DFT results

| Compound | Symmetry | System | Functional | Remark | Result |
|---|---|---|---|---|---|
| Ga3BP4 | Pmm2 | - | GFN1-xTB (tight binding) | - | arithmetic mean of the Voigt and Reuss shear moduli 44.11 GPa; E_Hill 112.0 GPa; Poisson's ratio νH in the Hill approximation 0.269; empirically estimated Vickers hardness 6.661 GPa; longitudinal wave velocity of the polycrystalline aggregate 6.211 km/s; shear sound speed (polycrystalline) 3.491 km/s |
| ordered Mg0.8Zn0.2Se | R3m | - | r²SCAN+D4 | - | average electron effective mass 0.20 m_0 |
| GaF | Imma | - | rVV10 | - | lowest Γ-point phonon frequency excluding acoustic modes (imaginary reported as negative) 53.80 1/cm |
| AgCuTlInSe4 | I-4 | - | HSE06 | - | calculated minimum direct energy gap 0.180 eV |
| CaCd2ZnTe4 | R3m | - | HSE06 | without LO-TO splitting | ω_max(Γ) 221 1/cm |
| La2CuAgPt4Zn4 | P2/m | - | r²SCAN+SOC | - | formation energy from the elements -0.69 eV per atom |
| Cs2Ga2BrCl5 | P1 | - | GGA-PBEsol | doubtful: the cell and its end members may not have kept one structure | mixing energy relative to CsGaCl3 and CsGaBr3 in the P-1 structure 2.561 meV atom⁻¹ |
| SrCaSbI | R3m | - | PET-OMAD-S (machine-learned potential) | - | average volume per atom 35.7 Å^3/atom |
| Cs3LiMoWO8 | P3m1 | - | HSE06 | - | lowest Γ-point phonon frequency excluding acoustic modes (imaginary reported as negative) 21.56 1/cm |
| Gd6Ga2CO | Fm-3m | - | r²SCAN | - | average volume per atom 22.6 Å^3/atom |
| Zr3TiP2Te4 | Pm | - | LDA (VWN) | - | electronic DOS in a window of about ±0.2 eV centered on the Fermi energy 0.445 states/eV per atom |
| Ga2NAs | P3m1 | +1% isotropic strain within the (0001) plane | PET-MAD-S 1.6 (machine-learned potential) | - | ΔE vs. the undeformed cell 1.947 meV atom⁻¹; average in-plane stress (tensile positive) 1.836 GPa |